Computed values

Compound & Case & Method & Remark & Result \\
\hline
the gas-phase dissociative ionization e⁻ + GeO(OH)2 → Ge(OH)2 + O⁺ + 2 e⁻ & - & PBE0-D3(BJ)//ωB97X-D3(BJ) & not checked against measurements & thermochemical reaction threshold ΔE(0 K) 17.22 eV \\
freestanding (101)-oriented rutile TiO2 (P42/mnm) film 6 cation layers thick & cell: 2×1, cell area: 50 Å², HF uptake: 2 per face per cell & one-shot HSE06 on r2SCAN+rVV10 orbitals and geometries & not checked against measurements; sensitive to the arrangement of H; one-shot gaps come out too wide in this compound; the k-mesh can miss a band edge & E_vac − E_CBM(bulk) averaged over both faces 4.59 eV \\
Si(100)-(2×1), with one F on each dimer atom & recoil ejection of SiF from the surface, kick 25° from the outward normal at a random open azimuth to the group SiF as a whole, which has 3 Si-Si bonds to the surface and whose Si lies 1.51 Å below the highest atom, 1.18 nm² cell at 0 K & r²SCAN & - & mean length of its Si-Si bonds to the surface (before the kick) 2.37 Å; Si-F bond length within the group (before the kick) 1.61 Å; net Bader charge on the group before the kick -0.03 e \\
the gas-phase reaction ZrCpI3 → ZrCpI2 + I & - & ωB97M-V//PBE0-D3(BJ) & not checked against measurements & BDE at 298 K 293.4 kJ/mol; ΔG_r at 298 K and 1 bar 254 kJ/mol; ΔG_r at 500 K and 1 bar 226 kJ/mol; ΔG_r at 700 K and 1 bar 198 kJ/mol \\
amorphous Ga-Zn-O with Ga:Zn = 1:1 & O atom (neighbours Ga at 1.83 Å (which has 4 O), Zn at 1.88 Å (3 O), Zn at 2.02 Å (4 O); 2.81 Å from the defect) at an O vacancy (charge +1; the missing O was bonded to 2 Ga and 1 Zn; nearest metals Zn at 1.5 Å, Ga at 1.8 Å, Ga at 3.0 Å, Ga at 3.1 Å and Ga at 3.3 Å) & HSE06 on r2SCAN geometries & a learned potential made the glass; this form is never the stable one in HSE06 & s-like net spin within the atom's PAW radius 0.011 electrons; p spin population ρ_p inside the atom's PAW sphere 0.090 electrons \\
the gas-phase dissociation GaH⁻ → Ga + H⁻ & - & ωB97M-V//ωB97X-D3(BJ) & not checked against measurements; more diffuse functions might bind the anion more & 0 K dissociation energy 2.08 eV \\
gas-phase oxidative addition of CH3CH2I to CuCl to form Cu(C2H5)ClI & - & CCSD(T)//ωB97X-D3(BJ) & the same calculation in ωB97M-V missed its lab check on transition metals' reaction enthalpies; a large T1 diagnostic; a species has a lower, rearranged form; a species is a high-lying triplet, not what would really form & Δ_rH(298 K) 69.3 kJ/mol \\
gaseous MoCl5(NMe3)⁻ & anion of: pentachloro(trimethylamine)molybdenum & ωB97M-V//ωB97X-D3(BJ) & - & spin multiplicity of the ground state 3 \\
amorphous indium gallium zinc oxide with an atomic ratio of In:Ga:Zn = 1:2:1 & O atom (bonded to 1 In, 1 Ga and 1 Zn; 2.72 Å from the defect) at an O vacancy holding two H (charge +2; as one H on metal and a hydroxyl; the missing O was bonded to 1 In, 2 Ga and 1 Zn; nearest metals Zn at 1.8 Å, In at 2.0 Å, Ga at 2.4 Å, Ga at 2.8 Å and Ga at 3.2 Å) & r²SCAN & such values missed their lab check; a learned potential made the glass; includes a lasting rearrangement of the glass & nuclear quadrupole coupling constant C_Q of ¹⁷O 5.14 MHz; EFG asymmetry parameter η 0.40 \\
lone Pt ad-atom on Ta(110) & - & r2SCAN+rVV10 & this method missed its lab check on barriers & hopping barrier along the easiest diffusion direction 0.666 eV \\
layered hexagonal (held flat) GaN with Gd on 8.33% of the cation sites & stress-free, one quasi-random Ga44Gd4N48 cell & r2SCAN+rVV10 & not checked against measurements & a-axis lattice constant 3.367 Å; c-axis length 4.731 Å \\
cubic AlAs & Fe dopant on an Al site & r²SCAN & - & unpaired electron count at charge 0 5; unpaired electron count at charge -1 4; local magnetic moment on the Fe atom in charge state 0, within its PAW sphere 3.63 μB; local magnetic moment on the Fe atom in charge state -1, within its PAW sphere 3.31 μB \\
a-Si3N4 with 4.3 NH2/nm² and 4.3 NH/nm² & MoCl5 adsorbed on a full inhibitor layer of butanoic acid (bound by nPrCOOH + NH2* → C4H7O2* + NH3; 4.3 per nm²), surface cell area 1.16 nm², p = 10 Pa & transition-state theory on rev-vdW-DF2//r2SCAN+rVV10 & not checked against measurements; its electronic state is in doubt; one patch of a glass that a learned potential made; the slab has a lower form; with estimated vibrations & log10 θ_eq of the intact molecule at 400 °C, neglecting reactions -9.1 \\
pristine Mo(110) & ordered monolayer of the alcohol C12H26O (R-OH → RO* + ½ H2, R = dodecyl), Γ = 4.77 molecules nm⁻², 1/cell & rev-vdW-DF2 & - & number of tail bonds in the gauche conformation 0 per cell; avg. no. of bonds to substrate 3 per molecule; average O–Mo bond length (molecule–surface) 2.21 Å \\
reduced-density amorphous InGaZnO4 (ρ = 5.24 g cm⁻³) & 17 non-hydroxyl O atoms (those within 4 Å of the defect) at an O vacancy holding two H (charge +2; as one H on metal and a hydroxyl; the missing O was bonded to 2 In and 2 Zn; nearest metals In at 2.0 Å, In at 2.2 Å, Zn at 2.2 Å, Zn at 2.3 Å and Ga at 3.4 Å) & r²SCAN & not checked against measurements; a learned potential made the glass; without the cell's charged background, about 0.2 eV higher per unit of positive charge & mean initial-state chemical shift in O 1s binding energy with respect to the same sites in the defect-free host 0.25 eV \\
loss of H⁻ from SbH2Br on gas-phase electron attachment to leave neutral SbHBr & - & ωB97M-V//ωB97X-D3(BJ) & not checked against measurements & thermochemical reaction threshold ΔE(0 K) 1.90 eV \\
initially bare bixbyite In2O3(111), after replacing 5.1 O per nm² by 2 Br each & reaction O(surface) + 2 HBr(g) → 2 Br(surface) + H2O(g), 1.78 nm² cell & rev-vdW-DF2//r2SCAN+rVV10 & not checked against measurements; a rebuilt layer, which a real surface needn't reach & cumulative average reaction energy up to this coverage, starting from zero -1.92 eV; ΔE_r averaged over the coverage interval starting at 3.4 nm⁻² and ending at this coverage -1.11 eV \\
loss of F⁻ from CFCl on gas-phase electron attachment to leave neutral CCl & - & CCSD(T)//ωB97X-D3(BJ) & not checked against measurements & thermochemical reaction threshold ΔE(0 K) 1.56 eV \\
gas-phase ion-pair formation e⁻ + 1,3,5-C6H3F3 → C6H3F2⁺ (SMILES Fc1c[c]cc(F)c1) + F⁻ + e⁻ & parent molecule: 1,3,5-trifluorobenzene & r2SCAN-D4//ωB97X-D3(BJ) & not checked against measurements & thermochemical reaction threshold ΔE(0 K) 10.94 eV \\
gaseous TeO2F2 & name: difluorodioxotellurium & binary-encounter-Bethe (BEB) theory on Hartree-Fock orbitals with an ωB97M-V threshold & not checked against measurements & ⟨σ_ion v⟩ for Maxwellian electrons at kT_e = 2 eV 2.6e-17 m³/s; ⟨σ_ion v⟩ for Maxwellian electrons at kT_e = 3 eV 3.8e-16 m³/s; ⟨σ_ion v⟩ for Maxwellian electrons at kT_e = 5 eV 4e-15 m³/s; ⟨σ_ion v⟩ for Maxwellian electrons at kT_e = 10 eV 3.1e-14 m³/s \\
the reaction CCC* → C2* + C* on Si-terminated C54-TiSi2(111) & - & RPBE//rev-vdW-DF2 & the surface itself rearranges & activation energy from the adsorbed reactant 1.27 eV \\
β-Ga2O3 & Si dopant on a Ga site neighboring interstitial O, lowest-energy configuration for each charge state & DD-r2SCAN & not checked against measurements & E(+/-) - E_VBM 3.53 eV; pressure coefficient of the energy separation from the VBM up to the (+1/-1) level -2 meV/GPa; pressure dependence of the (+1/-1) level depth below E_C, d(E_C − E_T)/dP 47 meV/GPa \\
low quartz (SiO2) & C dopant on an O site neighboring F at an interstitial site, lowest-energy configuration for each charge state & DD-r2SCAN & the supercell may bias an open shell's anisotropy; not checked against measurements & slope of the defect formation energy versus biaxial strain in the (001) plane (tensile positive) for charge state 0 -85 meV/%; strain sensitivity of the defect formation energy under [100] uniaxial tensile stress, signed minimum over orientations (q = 0) -64 meV/%; strain derivative of the defect formation energy for uniaxial stress along [100] (tensile strain positive), charge state 0, maximum over defect orientations -14 meV/% \\
thermal ALD of CuAl2 on Al-terminated θ-CuAl2(001) from Cu(acac)2, then Al(C2H5)3 & doses: 10 Pa for 2 s then 100 Pa for 10 s, with 5 s purges, acac: acetylacetonate & a mean-field microkinetic model on r2SCAN+rVV10//rev-vdW-DF2 (worse than guessing on published processes) & this model missed its lab check; the precursor already loosens a ligand as it lands; the model has no sink for the precursor's carbon, so any that stays limits growth; saturation is unsure, as dense layers rebuild the surface; no growth of CuAl2, with solid Al2O3 favoured; that may be false, as this functional puts deposition too far uphill & net Al deposition per ALD cycle at 100 °C 0.00 atoms/nm²; net Cu deposition per ALD cycle at 100 °C 0.00 atoms/nm²; net Al deposition per ALD cycle at 200 °C 0.00 atoms/nm²; net Cu deposition per ALD cycle at 200 °C 0.00 atoms/nm²; net Al deposition per ALD cycle at 300 °C 0.00 atoms/nm²; net Cu deposition per ALD cycle at 300 °C 0.00 atoms/nm² \\